First-principles data

When P on C's site at the C core of the Lomer edge dislocation in SiC (space group F-43m) (Burgers vector 1/2⟨110⟩, line along ⟨110⟩, glide plane (001), core structure: 5/7 ring, one defect per 12.3 Å of line) is calculated with dielectric-dependent r2SCAN hybrid on r2SCAN geometries (remark: the same calculation in r2SCAN missed its lab check in Si; the crystal between the cell's cores is strongly sheared), the binding energy to the dislocation in charge state +1 (positive = attractive) is 1.42 eV.
We ran r²SCAN on Ge_Si at the 60° perfect dislocation in silicon (Si) (space group Fd-3m) (Burgers vector 1/2⟨110⟩, line along ⟨110⟩, glide plane (111), core structure: glide set, with a 5/7 ring and its core atoms paired along the line, one defect per 15.4 Å of line) (remark: this method missed its lab check) and found that its defect–dislocation interaction energy, attraction counted as positive, Fermi energy 0.21 eV above the valence band edge is 0.16 eV and its defect–dislocation interaction energy, attraction counted as positive, Fermi energy 0.34 eV above the valence band edge is 0.16 eV.
When substitutional Ni on the Ga site at the Ga-core 30° Shockley partial in gallium arsenide (GaAs) (space group F-43m) (Burgers vector 1/6⟨112⟩, line along ⟨110⟩, glide plane (111), core structure: glide set, with its core atoms paired along the line, one defect per 16.0 Å of line) is calculated with dielectric-dependent r2SCAN hybrid on r2SCAN geometries (remark: the same calculation in r2SCAN missed its lab check in Si), the defect–dislocation binding energy at midgap EF, q = 0 at the core and q = -1 in the bulk, positive for attraction is 0.33 eV.